LiAg in I4₁/amd was studied in WC, where its resistivity times mean free path, ρλ (along c) equals 8.287 10⁻¹⁶ Ω m².
Within GGA-PBEsol, the (001) surface of Pb2P2S7 in C2 (21.8 Å film) is found to have an ionization potential of 5.77 eV.
Within GGA-PBE, Fe₂Co₂PdPtMnNi in R3m is found to have a density of states within about 0.4 eV of the Fermi level of 1.141 states/eV per atom, a spin polarisation near the Fermi level of -51.11 %, a largest spin moment on one atom of 3.358 μB and an energy of mixing from Fe2Co2PdPtNi2 and Fe2Co2PdPtMn2 in the R3m structure of 12.65 meV/atom.
Within rev-vdW-DF2, a (100) slab of YScPb in I4/mmm (6.7-Å-thick slab) is found to have a density of states within about 0.2 eV of the Fermi level of 1.548 states/eV per atom.
Within GGA-PBEsol, a neutral P vacancy (next to 1 Al and 3 In) in AlIn5P2As3Sb in P1 (36-atom cell) is found to have a calculated gap between filled and empty levels of 0.000 eV.
A 2D sheet of Sn₂SSe in Pmc2₁ (3-layer-thick film) was studied in PBE0@PBE, where its calculated smallest direct gap equals 2.135 eV.
A (001) slab of C49 ZrSi₂ (5.5-Å-thick slab) was studied in GGA-PBE, where its surface energy equals 1.62 J/m².
BaSrAlGa₇ in Cm was studied in PBE+D3(BJ) (remark: doubtful: it includes the strain energy of another functional's geometry), where its energy of mixing from BaSrGa8 and BaSrAl8 in the C2/m structure equals -9.769 meV/atom.